{"compound": "amorphous In-Ga-Zn oxide (In:Ga:Zn = 4:2:3)", "system": "Zn atom (bonded to 3 O; to 4 O without the defect; 1.73 Å from the defect) at an O vacancy with one H 2.2 Å away (charge -1; as H on metal; the missing O was bonded to 2 In and 2 Ga; the metals nearest to the vacant site are In at 1.5 Å, Zn at 1.7 Å, In at 2.3 Å, Ga at 2.8 Å and Ga at 3.7 Å)", "method": "r2SCAN", "remark": "such values missed their lab check; a learned potential made the glass; metals trap two of the electrons, and in HSE06 such forms are almost never as stable as charge +1; the sign means little, as η is near 1", "C_Q (e²qQ/h) of ⁶⁷Zn [MHz]": 20.0, "quadrupolar asymmetry parameter η_Q": 0.97}